At the HSE06-D3(BJ)//r2SCAN+rVV10 with a ωB97M-V cluster correction level, the etch step (*O)2Si(OH)2 + H2O(g) + H2O(g) → (*O)Si(OH)3 + *OH + H2O(g) (H2O breaking the Si-O back bond, with a second H2O as the proton's relay; once the site has reacted with 1 H2O) on NH₂-terminated α-cristobalite SiO₂(101) at 4.9 NH₂ nm⁻² (supercell cross-section 1.63 nm²) (remark: r2SCAN+rVV10 missed its lab check on barriers; a higher saddle may lie on the way; a lower path may exist; the surface is metastable, as it has a lower form) shows an Ea (from the adsorbed state) of 1.14 eV, a ΔETS vs. isolated reactants of 0.10 eV and a backward barrier from the surface-bound products of 0.66 eV. At the RPBE//r2SCAN+rVV10 level, the etch step Br2(g) → Br (held as an anion, near the surface but with no covalent bond to it) + Br (on the site's own Ge and its neighbour Ge), with the surface's Ge-Ge (the named bond) parted (the first reaction of Br2 near the Ge-Ge chain bond of (*Ge)(*GeH)2GeBr) on H-terminated Ge(110) with one H per top-layer Ge atom (1.36 nm^2 surface supercell) (remark: r2SCAN+rVV10 missed its lab check on barriers; a lower path may exist; another bond may react more easily) shows an Ea from the adsorbed state of 0.95 eV, a ΔETS (relative to the separated reactants) of 0.92 eV, a reverse activation energy of -0.10 eV and an overall barrier (largest rise from any state to a later one) of 1.06 eV.